[r²SCAN] monoclinic HfO2 (P21/c), W on Hf's site next to interstitial O (remark: W_Hf–O_i(+2) is lower with its parts further apart): binding energy for W(Hf)[+2] + O(i)[0] -> (W(Hf)–O(i))[+2] (positive if bound) = -0.22 eV